Task: estimate the r²SCAN+rVV10 result for a C atom (bonded to O and Mo, and to 2 Cu of the surface; one of 2 alike) of intact adsorbed Mo(CO)6 on bare Cu(100) slab (θ = 0.99 nm⁻²) (remark: at best metastable, as a reacted form is lower).
Answer: bond length C-O 1.23 Å, bond length C-Mo 2.27 Å, shortest bond length C-Cu (to the surface) 1.99 Å, longest bond length C-Cu (to the surface) 2.03 Å and height above the adsorbate-free surface's top heavy atom 1.4 Å

Task: estimate the r²SCAN+rVV10 result for a C atom (in CO; bonded to O, and to 3 Ti of the surface) of the adsorbed product of the step CoCp(CO)2 → Co(C5H5)(CO)* + CO* on bare Ti(0001) slab (θ = 0.84 nm⁻²) (remark: the product may have lower forms).
Answer: bond length C-O 1.37 Å, shortest bond length C-Ti (to the surface) 1.95 Å, longest bond length C-Ti (to the surface) 2.09 Å and height above the adsorbate-free surface's top heavy atom 1.0 Å

Task: estimate the HSE06 at r²SCAN's lattice result for a Sr–C defect pair (Sr(Hf)–C(O)) in ferroelectric orthorhombic HfO2 (C1-symmetric defect at the 3-fold O site, q = -1).
Answer: bond length C-O (at the defect) 1.451 Å